DFT results

At the r2SCAN+rVV10 level, tetragonal Ba3Ta2O7 (I4/mmm, no. 139) (remark: metallic, and in good metals electrons carry most of the heat) shows a Debye mean of the sound speeds of 3.27 km/s, a highest sound speed in any direction of 6.18 km/s, a lowest sound speed in any direction of 2.45 km/s, an acoustic impedance of a polycrystal of 45.4 MRayl and a least lattice thermal conductivity at 300 K by Cahill's model of 0.93 W/(m K). At the DFT-r2SCAN level, tetragonal Sm2Pd2In (P4/mbm, no. 127) shows a volume of 22.9 Å³/atom. According to DFT-HSE06, MnHf15O32 (P1) has a calculated band gap of 3.38 eV. According to the study of adsorption in HSE06 (starting from r2SCAN+rVV10's structures), orthorhombic HfSbTe(011) surface (Immm, no. 71) has an adsorption energy of H by HSE06 of 0.55 eV. According to DFT-HSE06, monoclinic Zn15AuO12S4 (Cm, no. 8) has a calculated band gap of 1.26 eV. At the DFT-r2SCAN level, monoclinic PmS2 (P2_1/c, no. 14) shows a volume of 21.7 Å³/atom. At the r2SCAN+rVV10 level, trigonal Pr3SeS2 (P-3m1, no. 164) shows a volume of 25.2 Å³/atom. At the DFT-HSE06 level, orthorhombic cobalt tellurite (Pnma, no. 62) shows a calculated least direct gap of 3.86 eV and a density of 6.44 g/cm³. At the DFT-r2SCAN level, Zr2TaB6 (P6/mmm) shows an elongation of the equilibrium shape of 1.07, a flatness of the equilibrium shape of 1, a share of the equilibrium shape on its main form of face of 78 %, a mean surface energy of the equilibrium shape of 2.538 J/m², a formation energy of a 5 nm particle of -0.742 eV per atom and a sphericity of the equilibrium shape of 0.93. According to DFT-r2SCAN, tetragonal GdPt2In5Sn2 (I4/mmm, no. 139) has a shear modulus of 35 GPa and a Young's modulus of 93 GPa. At the DFT-r2SCAN level, hexagonal YNbN2 (P6_3/mmc, no. 194) shows an energy of the cheapest swap of two unlike atoms of 2.35 eV. According to DFT-HSE06, orthorhombic ordered Hg0.75Cd0.25Se (Pmn2_1, no. 31) has a calculated least direct gap of 0.29 eV.